PBEsol ΔSCF on r2SCAN+rVV10 geometries run on bare a-InGaZnO4 surface, surface In atom (bonded to 6 O; 3.7 Å below the adsorbate-free surface's top heavy atom) beside reacted InEt3 (split into C4H10In (on O) and C2H5 (on In)), at a coverage of 0.86/nm² (remark: its lab check passed, but had no case like this; one small patch, and a learned potential made the glass; other products may be lower) finished: core-level In 3d5/2 binding-energy shift (relative to the substrate's own line) = 0.03 eV